At the B3LYP level, a two-dimensional (2D) nanosheet of ZnSn₃O₄ [I4mm, tetragonal] (N = 2 layers) (remark: doubtful) shows an ionization potential of 5.76 eV.
According to HSEsol, a (010)-oriented surface of YScInN₃ [Imm2, orthorhombic] (t_film = 9.5 Å) has an ionization potential of 4.57 eV.
At the DFT-PBE level, a (010)-oriented surface of Al₃P₂As [Imm2, orthorhombic] (t_film = 17.6 Å) shows an ionization potential of 5.37 eV.
According to DFT-PBE, a (11-20)-oriented surface of Cd₂SeTe [P3m1, trigonal] (t_film = 4.4 Å) has an ionization potential of 5.49 eV.
According to PBE+D4, a (11-20)-oriented surface of GaBP₂ [P3m1, trigonal] (t_film = 7.0 Å) has an ionization potential of 5.22 eV.
According to DFT-PBE, a (11-20)-oriented surface of MgZnO₂ [P3m1, trigonal] (t_film = 8.2 Å) has an ionization potential of 5.75 eV.
At the DFT (LDA) level, a (11-20)-oriented surface of Al₂NP [P3m1, trigonal] (t_film = 6.9 Å) shows an ionization potential of 5.29 eV.
At the LAK level, the (11-20) surface of CaGaGeH [P3m1] (4.2 Å film) shows an ionization potential of 4.19 eV.